First-principles data

2H-NbSe2 (space group P63/mmc)
functional: vdW-DF-cx
remark: without LO-TO splitting
ω_max(Γ): 295 cm⁻¹

Ba₂GeS₄ (space group Ama2, no. 40)
functional: r2SCAN-L
theoretical energy gap: 2.84 eV

sodium arsenide NaAs₃ (space group R3̄m, no. 166)
functional: DFT-PBEsol
remark: doubtful: the cell is unstable against strain in DFT
C11: 2.98 GPa
C12: 29.75 GPa
C13: 10.81 GPa
C33: 22.08 GPa
C44: 1.33 GPa

ordered HgSe₀.₈Te₀.₂ (space group R3m, no. 160), +1.2% uniaxial strain along [0001]
functional: DFT-r2SCAN
elastic strain energy: 0.767 meV/atom
uniaxial stress (tension positive): 0.670 GPa

cesium magnesium phosphide CsMgP (space group P4/nmm, no. 129)
functional: DFT-HSE06
theoretical E_g (direct): 2.037 eV

CuPS3 (space group P42/mnm), +2.4% uniaxial strain along [001]
functional: DFT-r2SCAN
remark: without LO-TO splitting
ω_max(Γ): 567 cm⁻¹

gold strontium arsenide Au₄SrAs₂ (space group R3̄m, no. 166)
functional: MACE-MPA-0 (machine-learned potential)
C44: 5.19 GPa
polycrystalline Poisson's ratio ν (Hill average): 0.413
longitudinal sound speed in the polycrystalline material: 2.421 km s⁻¹
speed of sound (shear waves, polycrystal): 0.933 km s⁻¹
elastic Debye temperature θ_D: 113.2 K

MnCo2Sn (space group Fm-3m), -1.5% uniaxial strain along [110]
functional: DFT-PBEsol
remark: without LO-TO splitting
ω_max(Γ): 258 cm⁻¹